Calculated properties

We ran PET-MAD-S 1.6 (machine-learned potential) on intermetallic Y2Ru2Zn (space group No. 71) (+1.2% shear strain between [010] and [100]) (remark: without LO-TO splitting) and found that its highest optical phonon frequency at Γ is 209 1/cm.
We ran DFT-LDA on rock-salt BaO (space group No. 225) (+1% biaxial strain in the (110) plane) and found that its strain energy per atom is 1.879 meV per atom and its half-trace of the in-plane stress tensor (compression negative) is 1.473 GPa.
We ran WC on ZrHf2CN2 (space group No. 107) and found that its density of states within about 0.2 eV of the Fermi energy is 0.246 states/eV per atom.
When SrCa2MgO4 (space group Cmmm) is calculated with r²SCAN, the CBM effective mass is 0.61 m₀.